Simulation summary

## TiSCl [Pmmn, No. 59]
r²SCAN+rVV10 results
mass density: 3.22 g/cm^3
decomposition energy (negative if stable): 31 meV/atom
cohesive energy of the solid: 4.89 eV/atom
density of states at the Fermi level: 0.34 per eV per atom

## Li3NbSiN4 [I-4, No. 82]
r²SCAN results
mass density: 3.22 g/cm^3
decomposition energy (negative if stable): 82 meV/atom
cohesive energy of the solid: 4.93 eV/atom